Calculated properties

Compound & Space group & System & Functional & Remark & Result \\
\hline
Fe$_3$PdN & Pm$\bar{3}$m & (001) plane strained biaxially by +3% & GGA-PBEsol & - & magnetic moment 1.6 μB per atom \\
RuNiGeSi & Pmn21 & - & revTPSS & doubtful & DOS within ~0.2 eV of E$_F$ 0.094 states/eV per atom \\